{"compound": "h-BN", "system": "Cu-on-B substitution", "method": "r²SCAN+rVV10", "distance from the Cu atom to its nearest neighbour, N (charge +1) [Å]": 1.85, "displacement of the Cu atom from the lattice site (charge +1) [Å]": 1.13, "distance from the Cu atom to its nearest neighbour, N (charge -1) [Å]": 1.84, "displacement of the Cu atom from the lattice site (charge -1) [Å]": 1.21, "distance from the Cu atom to its nearest neighbour, N (charge -2) [Å]": 1.92, "displacement of the Cu atom from the lattice site (charge -2) [Å]": 1.44}